First-principles data

Li2TiO3 (lithium metatitanate) [C2/m], 50% unlike-species pairs, C2/m ordering by SevenNet-l3i5 (machine-learned potential) => energy relative to the C2/c order 0.005 meV/atom
Pb3Se2Te [C2/m], Immm order by PET-OMat-S (machine-learned potential) => energy relative to the C2/c order 1.252 meV/atom
Ta3WC4 [P2/m] by SevenNet-l3i5 (machine-learned potential) => energy relative to the C2/c order 0.622 meV/atom
Ti3CN2 [C2/m], ordered, space group C2/m by DFT-LDA (remark: doubtful: it includes the strain energy of another functional's geometry) => energy relative to the C2/c order 1.566 meV/atom